DFT results

## BaTiO₃ (barium titanate) (C222₁, no. 20), H_O (site 5 of 5), 1/18 substitution
MS1 results
total magnetization of the cell: 0.942 μ_B
largest local magnetic moment (spin contribution): 0.375 μ_B

## Ca₂VN₃ (Cmc2₁, no. 36), neutral Nᵢ, 36-atom supercell
GGA-PBEsol results
total magnetization of the cell: 1 μ_B
largest local magnetic moment (spin contribution): 0.230 μ_B

## powellite (calcium molybdate), Al_Mo, 25% Al-doped
r²SCAN results
total magnetization of the cell: 3 μ_B
largest local magnetic moment (spin contribution): 0.607 μ_B

## CaZnO₂ (P3₁21, no. 152), Ag_Zn, 1/9 substitution
SOGGA11 results
total magnetization of the cell: 1 μ_B
largest local magnetic moment (spin contribution): 0.319 μ_B

## CaP₂O₄H₄ (C2/c, no. 15), neutral V_H (site 1 of 2), 66-atom supercell
r2SCAN+D3(BJ) results
total magnetization of the cell: 1 μ_B
largest local magnetic moment (spin contribution): 0.125 μ_B

## MgGaAlO₄ (Cm, no. 8), neutral V_Al (6-fold site), 28-atom supercell
LDA results
total magnetization of the cell: 3 μ_B
largest local magnetic moment (spin contribution): 0.542 μ_B

## In₂NAs (P1, no. 1), neutral V_In (site 6 of 6), 24-atom supercell
SOGGA11 results
remark: doubtful: the moment doesn't fit the electron count, so bands are partly filled on this k-mesh
total magnetization of the cell: 1.988 μ_B
largest local magnetic moment (spin contribution): 0.448 μ_B

## RbAg3CdC6N6 (P312), neutral C vacancy, 34-atom cell
GGA-PBEsol results
total magnetization of the cell: 2 μ_B
largest local magnetic moment (spin contribution): 1.404 μ_B